Simulation summary

Ti₂ZrO [Cmmm] / r2SCAN with the coupling to phonons / electronic heat capacity coefficient γel (r2SCAN functional) 6.90 mJ/(mol K²)
1T-TiSe₂ [P-3m1] / vdW-DF3-opt2 / E_f -1.1 eV atom⁻¹